Calculations on La$_5$SSb$_4$ (space group Immm, no. 71) with r2SCAN+rVV10 yield a formation energy of -1.68 eV/atom.

Calculations on Sb$_2$Ta$_3$Ti$_3$ (space group R32, no. 155) with r2SCAN yield a formation energy of -0.29 eV/atom.

Calculations on LaRhZnIn3 (space group Pmma) with r2SCAN yield a formation energy of -0.61 eV/atom.

Calculations on Ca$_3$F$_3$N (space group Pm-3m, no. 221) with r2SCAN yield a formation energy of -3.08 eV/atom.